Crystal & Space group & Theory & Hole eff. mass (directional harmonic avg.) [m_0] \\
\hline
monoclinic BiSc$_{2}$SbSe$_{4}$Te$_{2}$ & Cm & LAK & 0.207 \\